crystal & symmetry & case & theory & remark & result \\
\hline
zirconium germanide (ZrGe) & Cmcm, orthorhombic & (010) slab, 15.1 Å thick layer & GAM & doubtful: it includes the strain energy of another functional's geometry & surface formation energy 1.79 J/m² \\
Ta15Ru & Pm-3m & neutral Ta vacancy (site 2 of 4), 32-atom cell & r2SCAN meta-GGA & - & average outward breathing displacement of the defect's nearest neighbours -0.114 angstrom; largest host-atom relaxation distance 0.114 angstrom \\
CoSn₂ intermetallic & I4/mcm, tetragonal & - & optB86b-vdW & - & D(E) averaged from about 0.4 eV below to about 0.4 eV above EF 0.558 states/eV per atom \\
Au₇Ag₂In₂ intermetallic & C2/m, monoclinic & (110) slab, 12.4 Å thick layer & r2SCAN meta-GGA & doubtful: the cells may differ in a second way, such as a distortion that only some of them made, so their differences needn't come from the stated change & D(E) averaged from about 0.2 eV below to about 0.2 eV above EF 0.361 states/eV per atom \\
La₄PoTe₃ & Pm-3m, cubic & neutral vacant La site (next to 2 Po and 4 Te), 32-atom cell, chemical potentials of the pure elements & PET-MAD-S 1.6 (machine-learned potential) & - & E_form 0.93 eV \\
P4N6O & Pnnm & Sb substituting for P (next to 4 N), 1 in 16 & GW (G₀W₀@PBE) & - & calculated maximum bandgap in the neighbourhood of the Fermi energy 4.857 eV; calculated energy gap between occupied and unoccupied states 4.857 eV \\
ordered Cd₀.₈Hg₀.₂O & C2/m, monoclinic & (100) slab, 4.8 Å thick layer & DFT (PBEsol) & - & surface formation energy 1.26 J/m² \\
matlockite-type BaFI & P4/nmm, tetragonal & (100) slab, 9.2 Å thick layer & HSE06@PBE & - & VBM depth below vacuum 5.84 eV \\
Ag3In & Pmmn & (100) surface, 9.4 Å film & r²SCAN+rVV10 & - & D(E) averaged from about 0.2 eV below to about 0.2 eV above EF 0.356 states/eV per atom \\
PdAuAl₄ intermetallic & P4/mmm, tetragonal & (101) slab, 3.4 Å thick layer & DFT (PBEsol) & doubtful & work function 4.24 eV \\
indium gallium telluride (InGa₂Te₃) & Cm, monoclinic & - & rVV10 & - & ΔEf -0.31 eV/atom \\
Pt₅Ag₃ intermetallic & Cm, monoclinic & neutral vacant Pt site (site 3 of 3), 32-atom cell, Pt-rich growth conditions & HSE06 hybrid DFT & doubtful: it includes the strain energy of another functional's geometry & E_form 1.52 eV \\
hafnium tin oxide (HfSnO₄) & P2/c, monoclinic & (010) slab, 11.5 Å thick layer & HSE06 hybrid DFT & - & mean nearest-neighbor separation 2.005 angstrom; distance between the top and bottom atomic planes of the slab 10.19 angstrom; shortest interatomic contact 1.961 angstrom \\
ordered W₀.₂₅Mo₀.₇₅S₀.₇₅Te₁.₂₅ & Pm, monoclinic & - & r²SCAN+rVV10+SOC & doubtful: it includes the strain energy of another functional's geometry & ΔEf -0.50 eV/atom \\
Ru₂CoAl₃ intermetallic & P4/mmm, tetragonal & - & SevenNet-l3i5 (machine-learned potential) & - & frequency of the lowest Γ-point optical mode (negative values denote imaginary frequencies) 102.8 cm-1 \\
lithium azide (LiN₃) & - & (010) slab, 8.2 Å thick layer & optB86b-vdW & - & electron affinity χ 2.06 eV \\
hafnium nickel zinc nitride (Hf₂NiZnN) & P4/nmm, tetragonal & (100) slab, 10.2 Å thick layer & DFT (PBEsol) & - & D(E) averaged from about 0.2 eV below to about 0.2 eV above EF 0.530 states/eV per atom \\
strontium silver zinc phosphide (Sr₃Ag₂Zn₂P₄) & P-3m1, trigonal & neutral vacant P site (4-fold site), cell size N_atoms = 33 & optPBE-vdW & - & D(E) averaged from about 0.4 eV below to about 0.4 eV above EF 0.165 states/eV per atom \\
magnesium zinc oxide (MgZn₆O₇) & Imm2, orthorhombic & neutral interstitial O, 28-atom cell, chemical potentials of the pure elements & SCAN+rVV10 & doubtful: it includes the strain energy of another functional's geometry & E_form 1.45 eV \\
PtZn₃ intermetallic & Pmmn, orthorhombic & (100) slab, 8.7 Å thick layer & DFT (PBEsol) & - & work function 4.83 eV \\
KBa2BiO & P4/mmm & neutral Bi vacancy, 40-atom cell & r2SCAN meta-GGA & - & calculated maximum bandgap in the neighbourhood of the Fermi energy 0.407 eV; calculated energy gap between occupied and unoccupied states 0.000 eV \\
platinum nickel oxide (Pt₃NiO₈) & R-3m, rhombohedral & - & DFT (PBEsol) & doubtful: it includes the strain energy of another functional's geometry & ΔEf -0.58 eV/atom \\
V2CuGa & P21/m & (010) surface, 6.2 Å film & DFT (PBEsol) & - & work function 4.08 eV \\
ordered Hf₀.₅Ti₁.₅CN & P4mm, tetragonal & (110) slab, 6.5 Å thick layer & DFT (PBEsol) & - & D(E) averaged from about 0.2 eV below to about 0.2 eV above EF 0.294 states/eV per atom \\